Benchmark for Mg2VO4 (Fd-3m)

Lattice constant a. Calculations give 8.327 Å with r²SCAN, 8.241 Å with LDA and 8.327 Å with GGA-PBEsol. Measurements give 8.391 Å (spinel, quenched from 850 C), 8.39 Å (inverse spinel) and 8.403 Å (spinel).

Density. Calculations give 3.882 g/cm³ with LDA and 3.76 g/cm³ with r²SCAN. In the lab it is 3.66 g/cm³ (spinel, X-ray density).